r2SCAN+D3(BJ)-ATM gives ScPtCuAl [F-43m] a formation energy of -0.87 eV/atom.
HSE06 predicts that LaHgGa [P6_3/mmc] has a lowest optical phonon at the zone centre (negative if imaginary) of -148.3 cm⁻¹.
r2SCAN+rVV10 gives C6H10Cl4N4Pd [P-1] (cell parameters taken from C6H10Cl4N4Ni) a calculated smallest direct gap of 2.206 eV.
PBEsol predicts that cadmium tin phosphide chalcopyrite ((001)-plane biaxial strain: +3%, cell clamped out of plane) has an energy relative to the unstrained cell of 15.36 meV/atom and a mean in-plane stress, positive in tension of 3.797 GPa.
HSE06 gives Cu2ZnGeS2Te2 [C2] a calculated band gap of 1.09 eV.
EAM (force field) gives Ag4Co [Ibam] a volume of 16.6 Å³/atom.
r2SCAN gives cubic antiperovskite Ca3SnO (uniaxial strain ε = -1.5% along [111]) an energy relative to the unstrained cell of 2.210 meV/atom and a uniaxial stress, positive in tension of -1.968 GPa.
OFR2 gives Ni3Au2CuSn2 [Pm] (remark: doubtful: it includes the strain energy of another functional's geometry) a formation energy of 0.00 eV/atom.
HSE06 gives C4H7BrINSe2 [Cc] a mean distance from the Se site to its first shell of neighbours of 1.896 Å.
r2SCAN+rVV10 predicts that germane [C2/c] (at a pressure of 2 GPa) has a hole mass (harmonic mean over directions) of 0.843 m_e.
PBEsol predicts that Sc4CSeS2 [Cmme] has a density of states within about 0.4 eV of the Fermi level of 0.345 states/eV per atom, a shear modulus (Hill average) of 72.83 GPa, a Young's modulus (Hill average) of 178.0 GPa, a highest zone-centre vibration of the computed cell of 531.1 cm⁻¹, an energy relative to the I4/mmm order of 13.97 meV/atom and a Poisson's ratio (Hill average) of 0.222.
r2SCAN+D3(BJ)-ATM predicts that Cu2CdIn2Se5 [Cm] (remark: doubtful: it includes the strain energy of another functional's geometry) has a formation energy of -0.57 eV/atom.